First-principles data

DFT (LDA) run on an α-In2Se3-type monolayer of In2S3, uniform polarization reversal at fixed lattice (remark: not checked against measurements; rough) finished: barrier out of a deeper well on the path = 74 meV per 5-atom cell